Relaxed structures from a DFT study of these cases:
- an O vacancy with added NH near the interface of orthorhombic HfO2(100) on amorphous SiO2
- an O vacancy near the interface of orthorhombic HfO2(100) on amorphous SiO2

They can include metastable forms and reference structures, such as a clean host or a free molecule. Learned potentials proposed many of the starting structures, and made any amorphous part.

A periodic cell (HHf50NO173Si37), relaxed in r2SCAN:
262
Lattice="11.2608 0 0 0.0512 11.2991 0 0 0 25.829" pbc="T T T"
O 9.628 7.975 -0.002
O 11.139 10.228 0.028
O 6.683 1.083 0.135
O 2.857 6.02 0.137
O 4.918 7.652 0.218
O 9.253 1.895 0.276
O 0.329 6.765 0.309
O 7.223 8.849 0.275
O 4.844 4.144 0.404
O 2.426 10.919 0.38
Hf 2.389 1.837 0.942
Hf 9.061 4.11 0.934
Hf 1.08 4.959 0.945
Hf 3.531 9.303 1.086
Hf 11.237 8.576 1.176
Hf 6.791 10.697 1.248
Hf 5.861 2.792 1.337
Hf 4.6 5.876 1.27
Hf 10.409 0.612 1.425
Hf 8.183 7.378 1.395
O 8.742 10.702 1.742
O 4.212 1.593 1.777
O 10.854 3.68 1.824
O 6.539 6.181 1.858
O 1.84 8.415 1.877
O 0.936 1.085 2.441
O 7.659 3.315 2.398
O 2.004 3.389 2.425
O 5.31 10.046 2.392
O 9.882 7.897 2.544
O 3.193 5.56 2.634
O 8.847 5.583 2.563
O 4.138 7.876 2.646
O 6.453 1.012 2.711
O 10.986 10.188 2.662
O 0.706 6.102 2.934
O 5.279 3.99 3.02
O 7.473 8.612 2.999
O 3.008 10.666 3.009
O 9.754 1.616 3.104
Hf 4.588 0.508 3.595
Hf 0.252 2.837 3.597
Hf 7.021 5.094 3.625
Hf 2.401 7.291 3.601
Hf 9.23 9.654 3.7
Hf 7.909 1.805 3.999
Hf 3.408 4.055 3.997
Hf 10.252 6.275 4.003
Hf 5.624 8.552 3.955
Hf 1.252 10.832 3.965
O 3.467 1.956 4.443
O 10.283 4.213 4.499
O 5.789 6.487 4.465
O 1.235 8.741 4.487
O 8.054 11.048 4.512
O 0.496 1.281 5.004
O 7.258 3.552 5.032
O 9.517 8.072 5.041
O 5.031 10.309 5.004
O 2.725 5.799 5.092
O 1.655 3.535 5.2
O 8.42 5.804 5.197
O 10.663 10.334 5.236
O 6.137 1.286 5.286
O 3.921 8.041 5.251
O 9.11 2.013 5.744
O 4.643 4.241 5.703
O 0.155 6.502 5.717
O 6.904 8.783 5.684
O 2.443 11.035 5.711
Hf 0.057 8.596 6.246
Hf 2.282 1.791 6.252
Hf 9.058 4.067 6.267
Hf 4.55 6.31 6.258
Hf 6.818 10.848 6.262
Hf 10.306 0.62 6.586
Hf 5.834 2.862 6.627
Hf 1.345 5.112 6.635
Hf 8.07 7.399 6.585
Hf 3.626 9.634 6.599
O 10.885 3.946 7.138
O 6.388 6.197 7.102
O 1.9 8.495 7.106
O 8.63 10.771 7.149
O 4.101 1.727 7.157
O 0.819 1.123 7.568
O 9.854 7.923 7.625
O 5.381 10.197 7.62
O 7.61 3.411 7.684
O 3.134 5.631 7.653
O 8.735 5.656 7.823
O 10.988 10.162 7.791
O 6.495 1.148 7.926
O 1.976 3.367 7.894
O 4.249 7.941 7.871
O 0.749 6.231 8.345
O 7.49 8.515 8.342
O 9.736 1.72 8.403
O 5.242 3.929 8.382
O 3.051 10.761 8.372
Hf 2.472 7.4 8.845
Hf 4.719 0.633 8.912
Hf 0.171 2.875 8.907
Hf 6.931 5.17 8.886
Hf 9.188 9.692 8.877
Hf 1.188 10.794 9.123
Hf 10.136 6.415 9.172
Hf 7.906 1.887 9.32
Hf 3.426 4.009 9.295
Hf 5.677 8.663 9.289
O 1.203 8.728 9.628
O 5.696 6.548 9.675
O 10.262 4.32 9.782
O 3.498 1.941 9.938
O 8.19 11.184 9.918
O 0.622 1.244 10.081
O 2.744 5.814 10.185
O 9.513 8.135 10.229
O 5.164 10.442 10.196
O 10.657 10.346 10.339
O 7.308 3.675 10.372
O 8.353 5.944 10.408
O 6.152 1.447 10.587
O 1.602 3.572 10.593
O 3.969 8.175 10.607
O 4.686 4.252 10.969
O 11.184 6.502 11.015
O 6.926 8.872 11.019
O 9.153 2.183 11.124
O 2.162 10.82 11.099
Hf 4.481 6.334 11.384
Hf 0.173 8.57 11.44
Hf 2.162 1.583 11.471
Hf 9.052 4.246 11.456
Hf 6.676 10.898 11.649
Hf 9.978 0.394 11.683
Hf 1.296 5.316 11.785
Hf 8.161 7.512 11.889
Hf 5.944 2.999 12.063
O 6.321 6.272 12.218
N 1.849 8.019 12.323
Hf 3.167 9.498 12.27
O 10.884 4.092 12.522
O 8.435 11.006 12.535
O 0.31 1.542 12.594
O 3.086 5.596 12.68
O 3.434 0.981 12.896
O 9.849 8.147 12.896
O 10.981 10.298 12.948
O 8.784 5.743 12.981
O 5.105 10.269 13.044
O 6.045 1.185 13.081
O 7.586 3.662 13.19
O 1.942 3.371 13.25
Si 0.345 2.938 13.389
O 4.609 3.376 13.506
O 4.472 7.236 13.633
Si 4.725 0.445 13.732
Si 6.078 6.943 13.737
O 7.17 8.09 13.651
O 1.135 5.941 13.901
Si 10.315 9.26 14.007
Si 7.937 4.976 14.155
Si 2.847 6.402 14.178
H 0.493 6.598 14.2
O 2.645 9.927 14.183
Si 3.261 3.643 14.32
O 6.577 5.718 14.694
O 11.037 2.767 14.839
O 0.303 8.653 14.845
O 3.269 5.074 15.059
O 9.16 9.595 15.09
Si 1.875 8.974 15.219
O 2.593 7.536 15.316
O 4.662 0.678 15.353
O 2.876 2.521 15.437
O 8.883 4.88 15.46
O 0.345 0.336 15.922
Si 11.054 1.83 16.149
Si 4.069 1.873 16.313
O 9.477 7.336 16.405
O 9.499 1.665 16.545
O 5.109 3.121 16.501
Si 9.151 8.929 16.581
Si 9.438 5.752 16.728
O 1.745 9.601 16.73
O 10.856 5.083 17.135
Si 0.49 10.53 17.133
O 0.609 2.67 17.263
O 7.51 3.098 17.365
O 7.719 9.117 17.363
O 10.359 9.695 17.367
O 3.607 1.454 17.824
Si 6.028 3.564 17.751
Si 8.728 2.192 17.853
Si 11.128 3.818 18.128
O 8.589 5.543 18.064
O 6.053 5.138 18.165
O 0.668 0.12 18.472
O 8.163 0.912 18.638
O 9.776 3.1 18.706
Si 7.032 8.887 18.84
O 5.538 2.709 19.031
Si 7.313 5.793 18.987
O 5.421 9.02 19.133
Si 4.193 1.856 19.304
O 7.3 7.365 19.261
O 0.777 4.271 19.355
O 1.301 6.876 19.659
O 0.639 9.375 19.933
O 7.735 9.925 19.857
Si 8.419 0.05 19.971
Si 0.308 10.938 19.959
O 4.603 0.516 20.085
O 10.018 11.123 20.236
O 3.277 2.687 20.375
O 7.486 5.067 20.415
Si 1.206 5.423 20.369
O 3.097 8.694 20.449
Si 1.554 8.221 20.529
Si 4.703 8.771 20.587
O 2.67 5.138 20.959
O 1.019 0.468 21.097
O 7.893 0.912 21.202
O 5.107 4.348 21.185
O 5.231 7.425 21.323
Si 3.592 3.916 21.424
O 0.187 5.512 21.63
Si 4.663 0.177 21.674
Si 6.6 4.627 21.69
O 5.117 9.922 21.658
O 0.986 7.968 22.034
O 7.248 3.28 22.276
O 3.253 0.377 22.378
Si 7.199 1.683 22.398
Si 1.69 0.663 22.537
O 5.687 1.129 22.487
O 6.502 5.769 22.838
Si 0.422 6.633 22.785
Si 5.47 7.021 22.875
O 3.41 3.673 23.023
O 1.417 2.147 23.124
O 4.078 6.702 23.618
O 10.327 6.754 23.646
O 1.194 10.894 23.639
O 8.046 1.369 23.749
O 6.171 8.224 23.73
O 1.6 6.247 23.806
Si 2.532 2.851 24.113
Si 2.808 6.969 24.624
O 3.321 1.734 24.951
O 2.638 8.494 25.133
Si 7.884 1.915 25.237
Si 10.13 6.428 25.237
Si 5.853 8.685 25.227
Si 1.124 11.07 25.226
O 1.876 3.577 25.469
O 10.627 4.779 25.49
O 7.401 3.419 25.588
O 5.181 10.11 25.607
O 0.571 1.241 25.746
O 8.584 5.883 25.79

A periodic cell (HHf50NO173Si37, charge +3, net moment 1 μB), relaxed in r2SCAN:
262
Lattice="11.2608 0 0 0.0512 11.2991 0 0 0 25.829" pbc="T T T"
O 9.618 8.016 -0.002
O 11.146 10.265 0.013
O 6.686 1.115 0.126
O 2.851 6.042 0.181
O 4.916 7.675 0.23
O 9.251 1.942 0.316
O 0.298 6.78 0.339
O 7.214 8.869 0.277
O 4.83 4.157 0.428
O 2.428 10.936 0.384
Hf 2.404 1.861 0.915
Hf 9.059 4.144 0.923
Hf 1.065 4.958 0.863
Hf 3.526 9.306 1.046
Hf 11.233 8.613 1.157
Hf 6.784 10.721 1.221
Hf 5.874 2.812 1.334
Hf 4.604 5.896 1.267
Hf 10.422 0.636 1.404
Hf 8.183 7.415 1.393
O 8.741 10.72 1.745
O 4.215 1.62 1.787
O 10.853 3.731 1.827
O 6.533 6.213 1.881
O 1.829 8.452 1.895
O 0.936 1.127 2.445
O 2.017 3.436 2.414
O 7.663 3.359 2.412
O 5.322 10.095 2.406
O 9.883 7.938 2.543
O 8.846 5.62 2.578
O 6.467 1.051 2.704
O 3.248 5.615 2.687
O 4.132 7.938 2.672
O 10.998 10.218 2.666
O 0.722 6.144 2.972
O 7.468 8.631 3.026
O 3.01 10.713 3.046
O 9.764 1.644 3.111
O 5.288 3.996 3.054
Hf 4.591 0.548 3.576
Hf 0.262 2.874 3.566
Hf 7.012 5.128 3.615
Hf 2.385 7.324 3.583
Hf 9.218 9.7 3.671
Hf 7.915 1.844 3.97
Hf 3.407 4.087 3.987
Hf 10.255 6.315 3.979
Hf 5.612 8.594 3.954
Hf 1.256 10.871 3.96
O 3.46 1.983 4.469
O 10.287 4.248 4.508
O 5.793 6.526 4.512
O 1.26 8.781 4.542
O 8.038 11.086 4.516
O 0.506 1.323 5.024
O 9.514 8.113 5.036
O 5.02 10.354 5.038
O 7.263 3.589 5.051
O 2.72 5.843 5.126
O 1.65 3.579 5.207
O 8.411 5.842 5.213
O 10.649 10.374 5.238
O 6.119 1.34 5.28
O 3.931 8.081 5.325
O 9.113 2.05 5.748
O 4.626 4.28 5.739
O 0.134 6.542 5.748
O 6.897 8.84 5.711
O 2.431 11.066 5.759
Hf 2.295 1.833 6.237
Hf 9.072 4.094 6.224
Hf 0.043 8.632 6.223
Hf 6.796 10.903 6.223
Hf 4.544 6.333 6.255
Hf 8.055 7.437 6.535
Hf 10.326 0.669 6.55
Hf 5.846 2.91 6.613
Hf 1.34 5.146 6.612
Hf 3.622 9.674 6.623
O 8.624 10.842 7.122
O 4.103 1.778 7.197
O 10.876 3.987 7.163
O 6.365 6.27 7.167
O 1.864 8.581 7.223
O 0.827 1.164 7.605
O 9.802 7.977 7.617
O 7.627 3.467 7.705
O 3.099 5.706 7.703
O 5.389 10.253 7.687
O 8.733 5.701 7.831
O 10.984 10.184 7.794
O 6.491 1.216 7.911
O 1.971 3.429 7.9
O 4.234 8.001 8.002
O 9.739 1.748 8.413
O 5.277 3.998 8.415
O 0.71 6.309 8.369
O 7.46 8.592 8.363
O 3.054 10.813 8.402
Hf 9.113 9.782 8.78
Hf 4.724 0.686 8.892
Hf 0.179 2.916 8.888
Hf 6.94 5.223 8.872
Hf 2.42 7.425 8.86
Hf 10.102 6.441 9.111
Hf 1.185 10.856 9.075
Hf 7.895 1.958 9.271
Hf 3.442 4.095 9.282
Hf 5.69 8.744 9.309
O 10.337 4.413 9.801
O 5.925 6.73 9.843
O 8.035 11.202 9.842
O 3.531 1.961 9.937
O 1.216 8.748 9.871
O 0.601 1.278 10.133
O 9.521 8.186 10.197
O 2.57 5.843 10.316
O 10.55 10.496 10.272
O 7.309 3.746 10.41
O 8.397 5.982 10.443
O 5.017 10.494 10.357
O 6.171 1.519 10.605
O 1.641 3.52 10.604
O 3.864 8.182 10.766
O 9.198 2.247 11.047
O 2.177 10.898 11.025
O 4.594 4.177 11.091
O 6.919 8.989 11.099
Hf 4.485 6.236 11.238
O 11.196 6.467 11.192
Hf 11.066 8.803 11.319
Hf 2.224 1.61 11.425
Hf 9.101 4.287 11.446
Hf 6.819 11.023 11.627
Hf 10.116 0.589 11.673
Hf 1.469 5.142 11.894
Hf 7.959 7.491 11.926
Hf 3.58 9.835 11.979
Hf 6.005 3.047 12.089
N 0.759 7.106 12.291
O 10.922 4.006 12.548
O 6.149 6.224 12.457
O 8.55 11.197 12.51
O 0.443 1.518 12.695
O 9.62 8.301 12.816
O 3.506 0.771 12.852
O 3.114 6.004 12.93
O 10.966 10.292 12.852
O 8.882 5.767 13
O 6.127 1.243 13.098
O 5.258 10.287 13.114
O 7.74 3.638 13.181
O 1.972 3.472 13.329
O 0.382 6.375 13.436
Si 0.38 2.913 13.484
H 10.652 6.379 13.498
O 4.599 3.315 13.556
O 2.546 9.28 13.576
Si 4.853 0.478 13.771
O 7.216 7.986 13.768
Si 6.209 6.793 14.034
Si 10.188 9.342 13.965
Si 8.165 4.887 14.203
Si 3.293 3.524 14.438
Si 3.338 6.36 14.536
O 4.758 7.121 14.615
O 0.193 8.671 14.685
O 11.082 2.775 14.928
O 6.835 5.543 14.851
Si 1.782 8.794 14.94
O 9.129 9.671 15.119
O 3.232 4.916 15.232
O 2.279 7.295 15.252
O 4.727 0.645 15.373
O 2.853 2.341 15.44
O 9.215 4.841 15.415
O 0.383 0.371 15.915
Si 11.039 1.819 16.243
O 9.562 7.343 16.336
O 1.911 9.653 16.306
Si 4.085 1.802 16.369
O 5.035 3.125 16.481
O 9.484 1.62 16.6
Si 9.257 8.933 16.598
Si 9.559 5.772 16.738
Si 0.689 10.476 17.006
O 7.473 3.131 17.232
O 10.943 5.129 17.273
O 10.58 9.617 17.264
O 0.573 2.637 17.378
O 7.868 9.131 17.43
Si 6.008 3.603 17.701
Si 8.649 2.231 17.847
O 3.649 1.377 17.858
O 8.548 5.574 17.945
O 6.04 5.176 18.115
Si 11.103 3.813 18.23
O 1.114 11.167 18.401
O 7.989 1.026 18.68
O 9.682 3.159 18.696
Si 7.321 5.809 18.942
Si 7.135 8.91 18.901
O 5.549 2.741 18.981
O 5.518 9.051 19.165
Si 4.252 1.844 19.323
O 7.362 7.37 19.287
O 0.742 4.199 19.479
O 1.288 6.841 19.682
O 10.101 0.025 19.774
Si 8.515 0.117 19.913
O 7.872 9.959 19.887
Si 0.424 10.894 19.853
O 0.53 9.31 20.042
O 4.722 0.525 20.095
O 7.498 5.036 20.343
O 3.094 8.711 20.335
O 3.303 2.666 20.364
Si 1.209 5.399 20.422
Si 1.565 8.197 20.536
Si 4.701 8.765 20.566
O 2.69 5.122 20.971
O 1.068 0.409 21.052
O 5.136 4.316 21.154
O 8.181 0.883 21.274
O 5.18 7.405 21.314
Si 3.621 3.899 21.409
Si 6.634 4.603 21.64
Si 4.735 0.166 21.68
O 0.202 5.504 21.688
O 5.077 9.889 21.676
O 1.128 7.923 22.081
O 7.303 3.256 22.21
O 3.323 0.457 22.36
Si 7.335 1.66 22.374
Si 1.739 0.659 22.489
O 5.846 1.041 22.458
O 6.517 5.754 22.785
Si 0.459 6.633 22.82
Si 5.469 6.994 22.855
O 3.451 3.658 23.012
O 1.434 2.139 23.083
O 4.091 6.673 23.644
O 1.258 10.903 23.621
O 10.351 6.816 23.656
O 6.171 8.195 23.726
O 8.129 1.413 23.772
O 1.592 6.205 23.882
Si 2.543 2.844 24.072
Si 2.82 6.957 24.634
O 3.325 1.743 24.947
O 2.636 8.488 25.142
Si 7.897 1.95 25.241
Si 10.116 6.467 25.229
Si 5.855 8.69 25.208
Si 1.14 11.096 25.2
O 1.875 3.587 25.427
O 10.605 4.8 25.459
O 7.398 3.45 25.604
O 5.182 10.119 25.597
O 0.581 1.264 25.739
O 8.576 5.921 25.801

A periodic cell (HHf50NO173Si37, charge +6), relaxed in r2SCAN:
262
Lattice="11.2608 0 0 0.0512 11.2991 0 0 0 25.829" pbc="T T T"
O 9.649 7.969 -0.001
O 11.16 10.234 0.03
O 6.684 1.105 0.135
O 2.855 6.015 0.089
O 4.912 7.676 0.243
O 9.247 1.931 0.322
O 0.339 6.771 0.317
O 7.228 8.854 0.28
O 2.46 10.941 0.346
O 4.826 4.169 0.41
Hf 2.364 1.837 0.973
Hf 9.054 4.109 0.951
Hf 1.083 4.975 0.991
Hf 3.578 9.35 1.137
Hf 11.253 8.591 1.179
Hf 6.79 10.713 1.226
Hf 5.858 2.799 1.325
Hf 4.605 5.901 1.273
Hf 10.406 0.611 1.407
Hf 8.176 7.385 1.395
O 4.198 1.605 1.792
O 10.857 3.704 1.847
O 8.739 10.698 1.751
O 6.537 6.185 1.866
O 1.863 8.433 1.869
O 0.926 1.084 2.445
O 7.643 3.329 2.42
O 1.996 3.376 2.45
O 5.322 10.058 2.411
O 9.876 7.91 2.539
O 3.135 5.565 2.582
O 8.839 5.59 2.579
O 6.449 1.03 2.709
O 4.143 7.879 2.693
O 10.992 10.186 2.669
O 0.692 6.131 2.942
O 5.259 4.023 3.019
O 7.47 8.592 3.034
O 3.013 10.668 3.002
O 9.754 1.615 3.116
Hf 4.598 0.522 3.594
Hf 0.23 2.833 3.602
Hf 7.013 5.1 3.619
Hf 2.386 7.293 3.597
Hf 9.214 9.666 3.679
Hf 7.907 1.813 3.985
Hf 3.398 4.059 3.966
Hf 10.233 6.295 3.993
Hf 5.627 8.554 3.979
Hf 1.252 10.831 3.961
O 3.464 1.958 4.465
O 10.283 4.228 4.517
O 5.788 6.491 4.5
O 1.246 8.749 4.51
O 8.033 11.054 4.525
O 0.502 1.276 5.023
O 7.255 3.561 5.05
O 9.511 8.082 5.05
O 5.021 10.321 5.046
O 2.732 5.798 5.077
O 1.649 3.535 5.215
O 8.408 5.817 5.213
O 10.651 10.34 5.239
O 6.111 1.304 5.286
O 3.931 8.043 5.33
O 4.628 4.242 5.716
O 0.153 6.517 5.724
O 6.894 8.799 5.734
O 2.445 11.033 5.737
O 9.106 2.022 5.756
Hf 2.286 1.79 6.233
Hf 9.06 4.074 6.242
Hf 4.557 6.284 6.248
Hf 11.295 8.604 6.227
Hf 6.804 10.865 6.24
Hf 10.309 0.628 6.557
Hf 5.845 2.883 6.608
Hf 1.335 5.111 6.595
Hf 8.069 7.399 6.567
Hf 3.63 9.64 6.625
O 8.62 10.791 7.146
O 4.092 1.767 7.214
O 10.878 3.95 7.152
O 6.375 6.226 7.153
O 1.872 8.541 7.164
O 0.809 1.145 7.594
O 9.825 7.948 7.649
O 7.614 3.431 7.709
O 3.11 5.649 7.67
O 5.397 10.219 7.721
O 8.748 5.664 7.837
O 10.982 10.166 7.807
O 6.486 1.188 7.915
O 1.958 3.383 7.928
O 4.211 7.98 8.007
O 0.73 6.259 8.326
O 9.731 1.71 8.429
O 5.252 3.979 8.406
O 7.469 8.522 8.396
O 3.05 10.813 8.395
Hf 2.386 7.406 8.811
Hf 9.133 9.736 8.82
Hf 4.719 0.671 8.882
Hf 0.134 2.898 8.886
Hf 6.969 5.18 8.87
Hf 1.178 10.869 9.077
Hf 3.425 4.012 9.242
Hf 10.14 6.425 9.173
Hf 7.894 1.91 9.29
Hf 5.692 8.687 9.306
O 10.301 4.367 9.809
O 5.784 6.622 9.76
O 1.27 8.802 9.776
O 8.014 11.146 9.854
O 3.527 1.969 9.955
O 0.618 1.298 10.145
O 2.781 5.832 10.244
O 9.518 8.171 10.261
O 10.582 10.462 10.324
O 7.325 3.691 10.397
O 8.357 5.973 10.443
O 4.964 10.474 10.392
O 6.169 1.463 10.605
O 1.67 3.597 10.665
O 3.919 8.161 10.809
O 4.705 4.252 11.01
O 0.101 6.582 10.957
O 9.201 2.207 11.114
O 6.882 8.927 11.101
O 2.141 10.895 11.058
Hf 4.575 6.242 11.339
Hf 11.189 8.738 11.317
Hf 2.202 1.638 11.458
Hf 9.077 4.274 11.46
Hf 6.846 10.959 11.64
Hf 10.158 0.556 11.739
Hf 1.423 5.339 11.771
Hf 3.63 9.85 11.858
Hf 8.079 7.516 11.963
Hf 6.009 2.985 12.078
O 6.169 6.397 12.496
O 8.572 11.105 12.509
O 10.955 4.227 12.557
O 0.443 1.67 12.671
N 1.422 7.968 12.684
O 3.45 0.702 12.869
O 3.206 6.07 12.94
O 9.771 8.249 12.864
O 11.04 10.312 12.949
O 8.79 5.757 12.966
O 6.089 1.158 13.088
O 7.672 3.638 13.199
O 5.155 10.205 13.167
O 4.532 3.254 13.434
O 1.943 3.647 13.381
O 0.951 6.806 13.379
Si 0.376 3.075 13.471
O 2.28 8.811 13.514
Si 4.805 0.429 13.79
H 0.069 7.018 13.756
O 7.332 8.075 13.808
Si 10.217 9.355 14.005
Si 6.263 6.942 14.085
Si 8.103 4.912 14.207
Si 3.3 3.558 14.407
Si 3.435 6.403 14.582
O 4.791 7.284 14.621
O 6.786 5.613 14.844
O 10.972 2.825 14.858
O 0.117 8.581 14.865
O 9.134 9.727 15.117
O 3.434 4.938 15.216
Si 1.683 8.639 15.19
O 4.665 0.622 15.382
O 2.85 2.385 15.412
O 9.157 4.894 15.412
O 2.389 7.241 15.486
O 0.373 0.424 15.87
Si 11.002 1.876 16.179
Si 4.054 1.813 16.364
O 9.493 7.399 16.38
O 1.879 9.702 16.357
O 5.06 3.091 16.457
O 9.47 1.636 16.591
Si 9.218 8.999 16.607
Si 9.512 5.816 16.738
Si 0.632 10.578 17.015
O 10.915 5.194 17.243
O 0.569 2.711 17.275
O 7.472 3.153 17.264
O 10.542 9.697 17.276
O 7.822 9.213 17.415
Si 5.992 3.6 17.698
O 3.596 1.415 17.855
Si 8.66 2.252 17.854
O 8.52 5.586 17.956
O 5.999 5.181 18.09
Si 11.111 3.861 18.172
O 1.063 11.292 18.39
O 8.012 1.046 18.693
O 9.713 3.186 18.674
Si 7.266 5.832 18.916
Si 7.104 8.963 18.884
O 5.505 2.762 18.986
O 7.302 7.403 19.218
O 5.495 9.13 19.165
Si 4.199 1.874 19.323
O 0.797 4.232 19.394
O 1.307 6.88 19.631
O 10.097 0.035 19.846
Si 8.508 0.131 19.93
O 7.871 9.969 19.889
Si 0.425 10.946 19.852
O 0.582 9.358 19.951
O 4.645 0.553 20.111
O 7.446 5.085 20.331
O 3.261 2.702 20.375
Si 1.222 5.431 20.353
O 3.102 8.726 20.378
Si 1.565 8.228 20.5
Si 4.709 8.824 20.571
O 2.694 5.18 20.951
O 1.1 0.421 21.06
O 5.12 4.307 21.221
O 8.153 0.888 21.286
O 5.231 7.459 21.293
Si 3.588 3.934 21.407
Si 6.633 4.619 21.643
O 0.189 5.522 21.605
Si 4.722 0.216 21.695
O 5.069 9.938 21.7
O 1.046 7.966 22.027
O 7.337 3.291 22.205
O 3.328 0.509 22.433
Si 7.33 1.693 22.373
Si 1.733 0.649 22.509
O 5.824 1.114 22.455
Si 0.426 6.642 22.745
O 6.536 5.784 22.782
Si 5.506 7.033 22.829
O 3.344 3.719 23.013
O 1.391 2.107 23.155
O 4.105 6.709 23.587
O 10.34 6.766 23.629
O 1.26 10.868 23.622
O 6.181 8.219 23.733
O 8.117 1.427 23.773
O 1.594 6.231 23.78
Si 2.488 2.881 24.084
Si 2.819 6.941 24.549
O 3.363 1.838 24.98
Si 7.891 1.945 25.243
Si 10.139 6.429 25.2
O 2.626 8.441 25.163
Si 5.857 8.685 25.218
Si 1.136 11.071 25.198
O 1.837 3.582 25.475
O 10.643 4.79 25.51
O 7.388 3.441 25.626
O 5.181 10.112 25.624
O 0.584 1.239 25.741
O 8.608 5.884 25.797
